Calculated properties

Calculations on Cs2CaTeS (Ima2) with PBEsol yield a mean electronic relative permittivity of 3.900 and a long-wavelength refractive index (mean over directions) of 1.975.
Calculations on InGaTeS5 (P1) with r2SCAN yield a mean electronic relative permittivity of 5.638 and a long-wavelength refractive index (mean over directions) of 2.374.